DFT results

crystal; symmetry; case; method; calculated band gap [eV]
CdSnO₂; P4/nmm; on the lattice of ZnSnO2; PBE; 0.00